Q: What does Boltzmann equation in r2SCAN give for Ga3AlN4 [Pm, monoclinic]?
A: The share of the lattice thermal conductivity that is tunnelling between modes at 300 K by the Boltzmann equation in r2SCAN is 0.05 %, the ratio of the best direction's lattice thermal conductivity to the worst's at 300 K by the Boltzmann equation in r2SCAN is 1.30, the lattice thermal conductivity in its worst direction at 300 K by the Boltzmann equation in r2SCAN is 126.53 W/(m K), the mean width of the phonons, as a share of their frequency, at 300 K by the Boltzmann equation in r2SCAN is 0.30 % and the mean lattice thermal conductivity in r2SCAN at 300 K is 141.3 W/(m K).

Task: estimate the Boltzmann equation in r2SCAN result for Nd2Ga2Se [R-3m, rhombohedral].
Answer: share of the lattice thermal conductivity that is tunnelling between modes at 300 K by the Boltzmann equation in r2SCAN 0.98 % and mean width of the phonons, as a share of their frequency, in r2SCAN at 300 K 0.7 %

Task: estimate the Boltzmann equation in r2SCAN result for Cd2TiO4 [P4322, tetragonal].
Answer: share of the lattice thermal conductivity that is tunnelling between modes at 300 K by the Boltzmann equation in r2SCAN 15.90 %, ratio of the best direction's lattice thermal conductivity to the worst's at 300 K by the Boltzmann equation in r2SCAN 1.00, lattice thermal conductivity in its worst direction at 300 K by the Boltzmann equation in r2SCAN 3.67 W/(m K), mean width of the phonons, as a share of their frequency, at 300 K by the Boltzmann equation in r2SCAN 4.34 % and mean lattice thermal conductivity in r2SCAN at 300 K 3.68 W/(m K)

Task: estimate the Boltzmann equation in r2SCAN result for KLiTe [P4/nmm, tetragonal].
Answer: share of the lattice thermal conductivity that is tunnelling between modes at 300 K by the Boltzmann equation in r2SCAN 2.84 %, ratio of the best direction's lattice thermal conductivity to the worst's at 300 K by the Boltzmann equation in r2SCAN 1.94, lattice thermal conductivity in its worst direction at 300 K by the Boltzmann equation in r2SCAN 1.46 W/(m K), mean width of the phonons, as a share of their frequency, at 300 K by the Boltzmann equation in r2SCAN 2.16 % and mean lattice thermal conductivity in r2SCAN at 300 K 2.37 W/(m K)

Task: estimate the Boltzmann equation in r2SCAN result for CaGeO3 perovskite [Pnma, orthorhombic].
Answer: share of the lattice thermal conductivity that is tunnelling between modes at 300 K by the Boltzmann equation in r2SCAN 9.30 %, ratio of the best direction's lattice thermal conductivity to the worst's at 300 K by the Boltzmann equation in r2SCAN 1.11, lattice thermal conductivity in its worst direction at 300 K by the Boltzmann equation in r2SCAN 8.36 W/(m K), mean width of the phonons, as a share of their frequency, at 300 K by the Boltzmann equation in r2SCAN 2.05 % and mean lattice thermal conductivity in r2SCAN at 300 K 8.81 W/(m K)

Task: estimate the Boltzmann equation in r2SCAN result for HfS2 [Pnma, orthorhombic].
Answer: share of the lattice thermal conductivity that is tunnelling between modes at 300 K by the Boltzmann equation in r2SCAN 10.00 %, ratio of the best direction's lattice thermal conductivity to the worst's at 300 K by the Boltzmann equation in r2SCAN 1.68, lattice thermal conductivity in its worst direction at 300 K by the Boltzmann equation in r2SCAN 1.83 W/(m K), mean width of the phonons, as a share of their frequency, at 300 K by the Boltzmann equation in r2SCAN 2.80 % and mean lattice thermal conductivity in r2SCAN at 300 K 2.54 W/(m K)

Task: estimate the Boltzmann equation in r2SCAN result for Ag2ZnSnS4 [I-42m].
Answer: share of the lattice thermal conductivity that is tunnelling between modes at 300 K by the Boltzmann equation in r2SCAN 9.00 %, ratio of the best direction's lattice thermal conductivity to the worst's at 300 K by the Boltzmann equation in r2SCAN 1.84, lattice thermal conductivity in its worst direction at 300 K by the Boltzmann equation in r2SCAN 0.87 W/(m K), mean width of the phonons, as a share of their frequency, at 300 K by the Boltzmann equation in r2SCAN 4.00 % and mean lattice thermal conductivity in r2SCAN at 300 K 1.4 W/(m K)

Task: estimate the Boltzmann equation in r2SCAN result for SrTiTeO6 [P312, trigonal].
Answer: share of the lattice thermal conductivity that is tunnelling between modes at 300 K by the Boltzmann equation in r2SCAN 3.08 %, ratio of the best direction's lattice thermal conductivity to the worst's at 300 K by the Boltzmann equation in r2SCAN 1.71, lattice thermal conductivity in its worst direction at 300 K by the Boltzmann equation in r2SCAN 4.05 W/(m K), mean width of the phonons, as a share of their frequency, at 300 K by the Boltzmann equation in r2SCAN 1.76 % and mean lattice thermal conductivity in r2SCAN at 300 K 6 W/(m K)